With r²SCAN molecular dynamics, we obtain for the recoil ejection of NH from the surface of initially bare β-Si3N4(10-10), then modified (added HF: 0.8 per nm²) (9.198 eV center-of-mass recoil of NH along the outward normal, with its N atom 2.06 Å below the highest atom and 2 N-Si bonds to the substrate, cell area 1.32 nm², T = 0 K, one trajectory) a restoring force on NH at 91.62 fs of -0.01 eV/Å.